At the r2SCAN+rVV10 level, monoclinic KTiVO5 (No. 14) shows a cell volume per atom of 13.8 Å3/atom.

According to r²SCAN, ScCu2Be (Fm-3m) has a cell volume per atom of 13.3 Å3/atom.

According to r2SCAN+rVV10, HfSnSeS2 (Pnma) has a cell volume per atom of 24.6 Å3/atom.

At the HSE06 level, orthorhombic Eu2SiN3H (No. 71) shows a cell volume per atom of 11.2 Å3/atom.